Calculations on MgCdTeS [Cm] with SOGGA yield an energy relative to the composition-weighted average of MgCdTe2 and MgCdS2 in their Cm forms of 45.72 meV/atom.